Computed values

compound	system	theory	remark	a_iso(²⁷Al) [MHz]	²⁷Al dipolar hyperfine coupling b (A∥ = a_iso + 2b) [MHz]
wurtzite AlN	(O_N–Ti_Al) defect complex, charge 0, spin 1, about Cs symmetry, nucleus: Al with 4 N at 1.84 to 1.91 Å, 3.15 Å from the atom with the most spin, mean of 2 alike	DD-PBE0 on HSE06 geometries	the isotropic part lacks core polarization	6.72	0.67